DFT results

Compound & Space group & Case & Method & Remark & Result \\
\hline
Sb$_{2}$RhCoO$_{6}$ & P4mm & - & r2SCAN+rVV10 & doubtful: it includes the strain energy of another functional's geometry & formation enthalpy -1.0 eV per atom \\
Cd$_{2}$SSe & R3m & - & PBE+D3 & without LO-TO splitting & highest phonon wavenumber at q = 0 (without LO–TO splitting) 259 cm⁻¹ \\
FePt$_{2}$Ni & P4/mmm & shear strain of +1.5% between the [100] and [001] directions & PET-OMat-S (machine-learned potential) & - & strain energy 1.134 meV per atom; shearing stress 1.766 GPa \\
trigonal HfMoSe3Te & P3m1 & shear strain of +1.12% between the [11-20] and [0001] directions & rev-vdW-DF2 & - & calculated bandgap 0.0 eV \\